Compound & Space group & Case & Functional & Remark & Substitution energy [eV] \\
\hline
ordered BeTe$_{0.75}$Se$_{0.25}$ & P$\bar{4}$3m & As atom occupying a Te lattice site, on 1 of 12 sublattice sites & DFT-LDA & doubtful: it includes the strain energy of another functional's geometry & 1.08 \\
ordered ZrS$_{1.5}$Se$_{0.5}$ & P3m1 & P atom occupying a S lattice site (site 2 of 3), on 1 of 12 sublattice sites & MACE-MPA-0 (machine-learned potential) & doubtful: it includes the strain energy of another functional's geometry & 2.25 \\
NbRuAl2 & I-4m2 & Pt substituting for Ru, 1 in 8 & GGA-PBEsol & - & -0.55 \\
RuB2 & Pmmn & Au substituting for Ru, 1 in 8 & PET-OMat-S (machine-learned potential) & - & 3.98 \\
α-ThSi2-type LaSi$_{2}$ & - & In atom occupying a Si lattice site, on 1 of 20 sublattice sites & r2SCAN+SOC & doubtful: it includes the strain energy of another functional's geometry & 0.43 \\
ScCd$_{3}$ & P6$_{3}$/mmc & Zr atom occupying a Sc lattice site, on 1 of 6 sublattice sites & optB88-vdW & doubtful: it includes the strain energy of another functional's geometry & 0.56 \\
Be$_{24}$HfMn & C2/m & Ge atom occupying a Be lattice site (site 5 of 10), on 1 of 24 sublattice sites & GGA-PBEsol & doubtful: it includes the strain energy of another functional's geometry & 0.71 \\
L12 LaSn3 & Pm-3m & Y substituting for La, 1 in 8 & GGA-PBEsol & - & 0.52 \\
TiVSi$_{4}$ & P2$_{1}$/m & Cr atom occupying a vanadium lattice site, on 1 of 4 sublattice sites & r²SCAN & - & 1.30 \\
PdPtTe$_{2}$ & R3m & S atom occupying a Te lattice site (next to 3 Pd), on 1 of 14 sublattice sites & optB88-vdW & doubtful: it includes the strain energy of another functional's geometry & -0.11 \\
C & Fmmm & N substituting for C, 1 in 48 & SCAN & doubtful: it includes the strain energy of another functional's geometry & 0.46 \\
ordered Ge$_{1.5}$Si$_{1.5}$N$_{4}$ & P$\bar{6}$ & S atom occupying a N lattice site (next to 3 Ge), on 1 of 16 sublattice sites & MS2 & doubtful: it includes the strain energy of another functional's geometry & 3.46 \\
Cu & Fm$\bar{3}$m & substitutional Ag dopant, on 1 of 27 sublattice sites & GGA-PBE & - & 0.45 \\
GaAlO3 & R3c & Zn substituting for Ga, 1 in 8 & GGA-PBEsol & - & 3.06 \\
HfSn$_{3}$S$_{2}$Se$_{6}$ & P3m1 & I atom occupying a Se lattice site (site 3 of 6), on 1 of 18 sublattice sites & vdW-DF-C09 & doubtful: it includes the strain energy of another functional's geometry & -0.29 \\
HInO$_{2}$ & Pmn2$_{1}$ & P atom occupying an O lattice site (4-fold site), on 1 of 16 sublattice sites & PW91 & doubtful: it includes the strain energy of another functional's geometry & 5.58 \\
NaLiNb2O6 & R3 & N substituting for O (3-fold site), 1 in 24 & r²SCAN & doubtful: it includes the strain energy of another functional's geometry & 5.32 \\
TaNbO$_{5}$ & Pmc2$_{1}$ & Mo atom occupying a Ta lattice site, on 1 of 4 sublattice sites & BLYP & doubtful: it includes the strain energy of another functional's geometry & 3.89 \\
ordered Al$_{0.5}$In$_{0.5}$GaS$_{3}$ & R3 & Zn atom occupying a Ga lattice site (site 1 of 2), on 1 of 6 sublattice sites & PBE+D3(BJ) & doubtful: it includes the strain energy of another functional's geometry & 1.15 \\
Sr$_{2}$MgReO$_{6}$ & Fm$\bar{3}$m & N atom occupying an O lattice site, on 1 of 24 sublattice sites & SevenNet-l3i5 (machine-learned potential) & - & 2.98 \\
FeCo3PtNi3 & P-4m2 & Al substituting for Co (next to 4 Co, 4 Ni and 4 Pt), 1 in 12 & DFT-LDA & doubtful: it includes the strain energy of another functional's geometry & -1.66 \\
LaYO$_{3}$ & P3m1 & Cd atom occupying an Y lattice site, on 1 of 6 sublattice sites & PBE+rVV10L & doubtful: it includes the strain energy of another functional's geometry & 7.98 \\
ordered In$_{0.25}$Ga$_{0.75}$Se & P3m1 & Pb atom occupying an In lattice site, on 1 of 4 sublattice sites & revPBE+D3(BJ) & doubtful: it includes the strain energy of another functional's geometry & 1.41 \\
ordered GaTe$_{0.5}$Se$_{0.5}$ & P3m1 & Sb atom occupying a Se lattice site (site 3 of 4), on 1 of 12 sublattice sites & SevenNet-0+D3(BJ) (machine-learned potential) & - & 1.09 \\
ordered In$_{0.5}$Ga$_{0.5}$S$_{0.5}$Se$_{0.5}$ & R3m & I atom occupying a Se lattice site, on 1 of 7 sublattice sites & DFT-LDA & doubtful: it includes the strain energy of another functional's geometry & 1.16 \\
InAlO3 & R32 & Ti substituting for Al, 1 in 8 & SevenNet-l3i5+D3(BJ) (machine-learned potential) & - & 0.27 \\
ordered Ge$_{0.125}$Si$_{0.875}$ & R3 & As atom occupying a Si lattice site (site 1 of 3), -1.5% biaxial strain in the (0001) plane (cubic {111}), 1 in 28 substituted & GGA-PBE & - & 0.20 \\
Ca$_{2}$NH & P$\bar{3}$m1 & O atom occupying a N lattice site, on 1 of 9 sublattice sites & RPBE+D3 & doubtful: it includes the strain energy of another functional's geometry & -3.07 \\
SnPtS4 & P3m1 & Bi substituting for Pt, 1 in 4 & r²SCAN & doubtful: it includes the strain energy of another functional's geometry & 1.42 \\
ordered In$_{0.4}$Ga$_{0.4}$Al$_{0.2}$P & Cm & Hf atom occupying an In lattice site (site 1 of 2), on 1 of 6 sublattice sites & SevenNet-0 (machine-learned potential) & - & -0.57 \\
SrCaIr3O8 & R3m & N substituting for O (site 3 of 4), 1 in 16 & GGA-PBE & doubtful: it includes the strain energy of another functional's geometry & 2.80 \\
hexagonal ZnTe & P6$_{3}$mc & Mg atom occupying a Zn lattice site, +0.8% (0001) epitaxial strain, dopant fraction 1/18 & GGA-PBE & doubtful & -0.76 \\